At the r2SCAN meta-GGA level, interstitial H in amorphous InGaZnO4 of low density (5.24 g/cm³) (charge -1, as a hydroxyl whose O is bonded to Zn at 2.01 Å, In at 2.26 Å, In at 2.29 Å, with the next O 2.28 Å from H) (remark: a learned potential made the glass; this method's wavenumbers just missed their lab check) shows a harmonic O-H stretch wavenumber of 3636 cm-1, a O-H bond length of 0.972 Å and a Bader charge of H of 0.58 e. At the rev-vdW-DF2 level, Co/Si-terminated CoSi(100) with one Si atom 4.4 Å below the surface replaced by I shows a height of I above the clean surface's top atoms of -4.33 Å, a displacement of I from the lattice site of 0.06 Å, a distance from I to the nearest Co of 2.41 Å, a distance from I to the nearest Si of 2.86 Å, a Bader charge of I of 0.01 e and a largest displacement of a host atom of 0.21 Å. At the r2SCAN+rVV10 on rev-vdW-DF2 geometries level, an ordered monolayer of the phosphonic acid C4H11O3P (R-PO(OH)2 → RPO3H* + H*, R = butyl, H* on a surface anion) on pristine (0001) face of the α polymorph of Al2O3 (5.11 molecules/nm², 1 per cell) (remark: not checked against measurements; protons moved, so the layer isn't quite the equation's product; includes a rearrangement of the surface) shows a reaction energy per molecule (from the uncoated surface and the gas, negative if favourable) of -3.98 eV. According to r2SCAN+rVV10//rev-vdW-DF2, SiN adsorbed on Ru(10-15) (remark: the same calculation in rev-vdW-DF2 missed its lab check) has a formation energy (against NH3(g), SiH4(g) and H2(g)) of -2.00 eV. According to RPBE//r2SCAN+rVV10, hydroxylated rutile SnO2(110), with 4.7 terminal OH and 4.7 bridging OH per nm², after replacing 4.7 OH per nm² by Cl (periodic surface cell, 1.29 nm² in area) (remark: sensitive to the slab's thickness) has a shift of the vacuum level from the unmodified surface (against the potential deep in the slab) of 0.82 eV. At the r2SCAN meta-GGA level, an O atom (bonded to 3 In and 1 Ga; 3.06 Å from the defect) at an O vacancy holding two H (charge +2; as one H on metal and a hydroxyl; the missing O was bonded to 1 In and 2 Ga; nearest metals Ga at 1.6 Å, In at 2.1 Å, Ga at 2.7 Å, Ga at 3.0 Å and In at 3.2 Å) in a-InGaO (In:Ga = 1:1) (remark: such values missed their lab check; a learned potential made the glass) shows a quadrupole coupling C_Q of ¹⁷O of -4.05 MHz and a field-gradient asymmetry η of 0.28. According to PBE0-D3(BJ)//ωB97X-D3(BJ), the product-side complex on the gas-phase ligand-exchange pathway from Ti(CH3)Cl3 + Al(CH3)3 to Ti(CH3)2Cl2 + Al(CH3)2Cl (calculated as a singlet) (remark: not checked against measurements) has an enthalpy at 298 K relative to the separated reactants of -70.8 kJ/mol. At the ωB97M-V//ωB97X-D3(BJ) level, the gas-phase dissociative ionization e⁻ + AlH3(SMe2) → AlH2(SMe2)⁺ + H + 2 e⁻ (remark: not checked against measurements) shows a thermochemical threshold energy at 0 K of 9.12 eV. At the DFT-LDA level, antipolar orthorhombic Pbca HfO2 with a magnesium cation fraction of 3.12% and a compensating oxygen-vacancy concentration of 1.56% of O sites (epitaxially strained to the (111) plane of the polar phase at -1% biaxial strain, in its own lowest-energy orientation, single Hf31MgO63 SQS) (remark: not checked against measurements) shows an energy relative to the polar Pca21 film of -18.2 meV per formula unit. According to optB88-vdW//rev-vdW-DF2, Cu(111) bearing a layer of Cu adatoms (slab area 0.9 × 10⁻¹⁴ cm² per cell) (remark: not checked against measurements; lies above a mixture of thinner and denser layers in rev-vdW-DF2) has a mean formation energy per adsorbate (4.4 per nm², against Cu(s)) of 0.49 eV, a mean formation energy per adsorbate (6.7 per nm², against Cu(s)) of 0.40 eV, a mean formation energy per adsorbate (8.9 per nm², against Cu(s)) of 0.29 eV, a mean formation energy per adsorbate (11.1 per nm², against Cu(s)) of 0.23 eV, a mean formation energy per adsorbate (13.3 per nm², against Cu(s)) of 0.15 eV and a mean formation energy per adsorbate (15.5 per nm², against Cu(s)) of 0.08 eV. According to r2SCAN+rVV10//rev-vdW-DF2, the overall ALD reaction MoCl4(g) + 4 Al(CH3)3(g) → Mo(s) + 4 Al(CH3)2Cl(g) + 2 C2H6(g) (remark: this method missed its lab check, putting depositions too far uphill) has an electronic reaction energy of -5.38 eV, a reaction free energy with each gas at 1 bar (200 °C) of -5.45 eV, a reaction free energy with each gas at 1 bar (300 °C) of -5.50 eV and a reaction free energy with each gas at 1 bar (400 °C) of -5.54 eV. At the r2SCAN + Boltzmann transport with electron-phonon scattering level, full-Heusler ScNi2In (remark: this method missed its lab check) shows a phonon-limited resistivity at 295 K of 14.7 μΩ cm and an electron mean free path at 295 K, as ρλ over the phonon-limited resistivity of 6.26 nm. According to PBEsol on HSE06 geometries, a boron self-interstitial in cubic boron nitride (charge 0, spin 1/2, about C2v symmetry, nucleus: B with 1 N at 1.28 Å and 2 B at 1.55 Å, part of the defect, 1.28 Å from the atom with the most spin) has an isotropic ¹¹B hyperfine coupling a of -29.2 MHz, an axial ¹¹B hyperfine coupling b (A∥ = a + 2b) of 17.2 MHz, a quadrupole coupling eQVzz/h of ¹¹B of 6.21 MHz and a net spin on the atom (in its Voronoi cell) of 0.118 electrons. According to HSE06-D3(BJ)//r2SCAN+rVV10, the reaction SiH2Cl* → SiH2* + Cl* (decomposition of an adsorbed fragment; the group's Cl moves to a surface Si atom that is two bonds from its site, and its Si atom bonds to a surface Si atom that is bonded to its site) at neighbouring atoms of two dimers in one row (Si-SiH2Cl and Si-Cl) on otherwise clean Si(001)-(2×1) surface (slab model with a 2.36 nm² lateral cell) (remark: r2SCAN+rVV10 missed its lab check on barriers; a spin crossing wasn't calculated; its electronic state is in doubt) has an activation barrier of 0.57 eV and a reverse barrier of 1.28 eV. According to scalar-relativistic CCSD(T), an isolated neutral Zn–Sn atom pair (most stable electronic state found, E = 0 for the dissociated atoms) (remark: not checked against measurements) has an interaction energy (0.8 Å apart) of 430.9 eV, an interaction energy (0.9 Å apart) of 272.7 eV, an interaction energy (1 Å apart) of 170.0 eV, an interaction energy (1.1 Å apart) of 105.8 eV, an interaction energy (1.2 Å apart) of 66.66 eV and an interaction energy (1.3 Å apart) of 42.57 eV. At the harmonic transition-state theory on r2SCAN+rVV10//rev-vdW-DF2 level, the surface reaction CHCHCCH(ads) + O(ads) → CHCCHC(ads) + OH(ads) on Ir(211) (remark: the same calculation in rev-vdW-DF2 missed its lab check on barriers) shows a log10 of the forward rate constant in s⁻¹ (200 °C, per site at unit coverages) of -0.9, a log10 of the forward rate constant in s⁻¹ (300 °C, per site at unit coverages) of 1.6, a log10 of the forward rate constant in s⁻¹ (400 °C, per site at unit coverages) of 3.4 and a log10 of the backward rate constant in s⁻¹ (300 °C, per site at unit coverages) of 3.3.